Task: estimate the r²SCAN+D3(BJ) result for Nb3VSe8 (Imm2) (remark: doubtful).
Answer: energy of mixing ΔE_mix (reference states: NbSe₂ and VSe₂, both in space group P63/mmc) -12.07 meV atom⁻¹